DFT results

Pt3TaS3Se5 (space group P3m1, trigonal) / r2SCAN+D3(BJ) / V/N 21 Å³/atom
C16H8F2N2S2 (space group P21/c, monoclinic) / r2SCAN+D3(BJ) / hole effective mass m_h* harmonically averaged over directions 1.509 m_e
ScTi3N4 (space group P63/mmc) / GFN1-xTB (tight binding) / lowest optical-branch frequency at the BZ center (negative for an imaginary mode) 55.61 cm⁻¹
NbWCo8 (space group P4/m) / DFT-r2SCAN / E_f 0.1 eV/atom
MnK2GeF6 (space group R-3, rhombohedral), +1% biaxial strain in the (0001) plane / evGW0@r2SCAN / computed E_gap 5.6 eV
Ge3Si3N8 (space group R3), +1.5% biaxial strain in the (0001) plane / evGW0@r2SCAN / computed smallest direct gap 4.809 eV
W2MoTiTe8 (space group P3m1) / DFT (LDA) (remark: doubtful: it includes the strain energy of another functional's geometry) / E_f -0.3 eV/atom
Ca5Au4In (space group P4/mmm) / DFT-PBEsol / V/N 24 Å³/atom
HgGeBi2 (space group I-42d, tetragonal), -1.6% uniaxial strain along [110] / DFT-r2SCAN / V/N 35 Å³/atom
AlGa2BN4 (space group Pm, monoclinic) / DFT-r2SCAN / hole effective mass m_h* harmonically averaged over directions 0.620 m_e
Cu5Mn (space group Cmmm, orthorhombic), on the lattice of MnNi5 / DFT-PBEsol / near-Fermi-level density of states (DOS, window half-width ≈ 0.2 eV) 0.458 states/eV per atom / spin polarisation near the Fermi level -47.32 % / maximum site-projected spin moment 3.300 μB
Mo3TiSe5Te3 (space group Cm, monoclinic) / rev-vdW-DF2 / near-Fermi-level density of states (DOS, window half-width ≈ 0.4 eV) 0.392 states/eV per atom
GaCa2AgTe4 (space group I-42m, tetragonal) / N12 / V/N 36 Å³/atom
TlAgO2 (space group R-3m, rhombohedral) / DFT (LDA) / near-Fermi-level density of states (DOS, window half-width ≈ 0.2 eV) 0.257 states/eV per atom / mean carrier speed at the Fermi energy 2.280 10⁵ m/s
In5BN5Sb (space group Cm, monoclinic) / SevenNet-0 (machine-learned potential) (remark: doubtful: the cells may differ in a second way, such as a distortion that only some of them made, so their differences needn't come from the stated change) / E_f 0.1 eV/atom
ZnGeH6 (space group R-3, rhombohedral) / WC / computed E_gap 0.0 eV